DFT results

According to r²SCAN, amorphous Ti0.6Si0.4O1.45N0.36 on GaN (remark: a learned potential made the glass) has a gate insulator density ρ_ins of 2.805 g cm⁻³ and an insulator ε_∞ of 3.745.

According to r²SCAN+rVV10 with HSE06 band edges, tetragonal HfO₂(100)/Ge₂ON₂(110) has a valence band offset E_v(HfO₂) − E_v(Ge₂ON₂) of -1.02 eV and a conduction band offset E_c(HfO₂) − E_c(Ge₂ON₂) of 0.82 eV.